Computed values

| Compound | Symmetry | Method | Result |
|---|---|---|---|
| La2MgIr2Al | Ibam, no. 72 | DFT (r2SCAN) | average Bader volume of La 23.1 Å³; average Bader volume of Mg 6.0 Å³; average Bader volume of Ir 35.8 Å³; average Bader volume of Al 8.4 Å³ |
| Y5Rh4Sn | P4/mmm, no. 123 | DFT (r2SCAN) | average Bader volume of Y 15.2 Å³; average Bader volume of Rh 25.8 Å³; average Bader volume of Sn 34.3 Å³ |
| Li6Pb2O7 | P-1, no. 2 | DFT (r2SCAN) | average Bader volume of Li 3.2 Å³; average Bader volume of Pb 13.9 Å³; average Bader volume of O 17.3 Å³ |
| Y2Zn5Sn | Cmcm, no. 63 | DFT (r2SCAN) | average Bader volume of Y 16.7 Å³; average Bader volume of Zn 17.9 Å³; average Bader volume of Sn 32.4 Å³ |
| Rb3NaS2 | Ibam | r2SCAN+rVV10 | average Bader volume of Rb 30.3 Å³; average Bader volume of Na 10.0 Å³; average Bader volume of S 45.1 Å³ |
| C12H16Cl5N2Sb | P-1 | r2SCAN+rVV10 | average Bader volume of N 13.3 Å³; average Bader volume of H 5.8 Å³; average Bader volume of Sb 19.5 Å³; average Bader volume of C 10.2 Å³; average Bader volume of Cl 33.1 Å³ |
| RhAl8 | I4/mmm, no. 139 | DFT (r2SCAN) | average Bader volume of Rh 27.4 Å³; average Bader volume of Al 13.8 Å³ |
| Sr2Pd7Al12 | P-6 | DFT (r2SCAN) | average Bader volume of Sr 18.1 Å³; average Bader volume of Pd 29.6 Å³; average Bader volume of Al 10.0 Å³ |
| Sc3Pd2Ag4 | C2/c, no. 15 | DFT (r2SCAN) | average Bader volume of Sc 11.1 Å³; average Bader volume of Pd 21.6 Å³; average Bader volume of Ag 21.2 Å³ |
| SrNiRuO6 | C2 | r2SCAN+U | average Bader volume of Sr 17.5 Å³; average Bader volume of Ni 6.6 Å³; average Bader volume of Ru 9.4 Å³; average Bader volume of O 13.8 Å³ |
| Li2YAcTe4 | P2/m, no. 10 | r2SCAN+rVV10 | average Bader volume of Li 4.5 Å³; average Bader volume of Y 16.8 Å³; average Bader volume of Ac 26.4 Å³; average Bader volume of Te 49.1 Å³ |
| BaPd2GaSb | P4/nmm, no. 129 | DFT (r2SCAN) | average Bader volume of Ba 25.4 Å³; average Bader volume of Pd 22.6 Å³; average Bader volume of Ga 17.9 Å³; average Bader volume of Sb 26.2 Å³ |
| CuFeAtO6 | P42nm, no. 102 | r2SCAN+U | average Bader volume of Cu 7.9 Å³; average Bader volume of Fe 7.5 Å³; average Bader volume of At 12.8 Å³; average Bader volume of O 12.4 Å³ |
| Sr2SmCu2TaO8 | P4/mmm, no. 123 | r2SCAN+U | average Bader volume of Sr 16.7 Å³; average Bader volume of Sm 14.4 Å³; average Bader volume of Cu 9.6 Å³; average Bader volume of Ta 8.6 Å³; average Bader volume of O 12.8 Å³ |
| Pd5Au | C2/m, no. 12 | DFT (r2SCAN) | average Bader volume of Pd 15.0 Å³; average Bader volume of Au 17.0 Å³ |
| Sr2Ag4ZnGa3 | P-4m2, no. 115 | DFT (r2SCAN) | average Bader volume of Sr 19.8 Å³; average Bader volume of Ag 24.5 Å³; average Bader volume of Zn 18.5 Å³; average Bader volume of Ga 20.7 Å³ |
| InTiTe2 | R3m, no. 160 | r2SCAN+rVV10 | average Bader volume of In 27.7 Å³; average Bader volume of Ti 11.8 Å³; average Bader volume of Te 35.3 Å³ |
| FePt6Au | P4/mmm | DFT (r2SCAN) | average Bader volume of Fe 9.3 Å³; average Bader volume of Pt 16.1 Å³; average Bader volume of Au 15.7 Å³ |
| Co3RhS6 | R-3, no. 148 | DFT (r2SCAN) | average Bader volume of Co 9.1 Å³; average Bader volume of Rh 14.2 Å³; average Bader volume of S 19.0 Å³ |
| SrLa2Pd9 | R-3m | DFT (r2SCAN) | average Bader volume of Sr 17.9 Å³; average Bader volume of La 20.8 Å³; average Bader volume of Pd 19.1 Å³ |
| Sr2Pd3InAs4 | P-4m2 | DFT (r2SCAN) | average Bader volume of Sr 18.8 Å³; average Bader volume of Pd 20.8 Å³; average Bader volume of In 20.5 Å³; average Bader volume of As 22.8 Å³ |
| Sc5Co2Sb | I4/mcm, no. 140 | DFT (r2SCAN) | average Bader volume of Sc 13.5 Å³; average Bader volume of Co 26.1 Å³; average Bader volume of Sb 41.9 Å³ |
| Nb5Cu | P4/mmm, no. 123 | DFT (r2SCAN) | average Bader volume of Nb 17.3 Å³; average Bader volume of Cu 15.5 Å³ |
| Sc5HfN6 | C2/m, no. 12 | DFT (r2SCAN) | average Bader volume of Sc 8.7 Å³; average Bader volume of Hf 10.6 Å³; average Bader volume of N 13.7 Å³ |